## Cs2CaV4O12 (cesium calcium vanadium oxide) in P4/mmm, No. 123
r2SCAN results
formation energy: -2.7 eV atom⁻¹